PBEsol predicts that the band of the rock of BH2 bonded to two Ge (one mode per cell) at the reacting site after the step BH3(g) → BH2* + H* (at the two atoms of one dimer (bare Ge and bare Ge)) on bare Si(001) slab with the (2×1) reconstruction (2.4 nm² cell) (remark: not checked against measurements; the product may have lower forms; rough, from few k-points) has an IR intensity per cell summed over both in-plane directions of 540 km/mol. PBEsol predicts that the band of the rock of CH3 bonded to Si (mixed with the antisymmetric Si-C stretch of CH3 bonded to Si; motion of the slab's own bonds; the 3rd highest in wavenumber of 3 such; 10 modes per cell) on amorphous SiO2 surface with 2.1 trimethylsiloxy and 2.1 OH groups per nm² (1.5 nm² cell) (remark: not checked against measurements; one small patch, and a learned potential made the glass; less sure, as it couples to atoms that were held; rough, from few k-points) has an IR intensity per cell summed over both in-plane directions of 210 km/mol.